First-principles data

| Compound | Space group | System | Functional | Result |
|---|---|---|---|---|
| trigonal Ba$_5$Nb$_4$O$_{15}$ | P$\bar{3}$m1 | Co-for-Nb substitution (Co$_\text{Nb}$) (3-fold site), 1 in 4 | r2SCAN | lattice constant a 5.770 Å; lattice constant c 11.73 Å; mean distance from the doped site to its 3 nearest neighbours 1.737 Å; change in volume per atom -2.103 % |
| CaAl2Se4 | Cccm | Si substituting for Al, 1 in 12 | PBEsol | substitution energy 2.40 eV |
| rhombohedral Ti$_2$WTa$_2$C$_5$ | R3m | neutral missing C atom (v$_\text{C}$) (next to 3 Ta and 3 W), 40-atom cell, from the pure elements | r2SCAN | formation energy -0.27 eV |
| trigonal CeH₂P₂O₆ | P3̄m1, no. 164 | 2D form, 2 layers | r²SCAN+D3(BJ) | ionization energy 7.02 eV |